Simulation summary

According to r2SCAN0, perovskite LaYO3 has a calculated smallest direct gap of 7.487 eV.
According to PBEsol, Al2O3 in No. 33 has a calculated smallest direct gap of 4.946 eV. In experiments on Al2O3 (α (corundum), R-3c), the band gap is 9.0 eV (approximate value).
According to PBE, ordered Ge0.5Si0.5C in No. 160 has a calculated smallest direct gap of 2.715 eV.
According to PBE, Ca5As3H in P63/mcm (-1% biaxial strain in the (0001) plane) has a calculated smallest direct gap of 0.600 eV.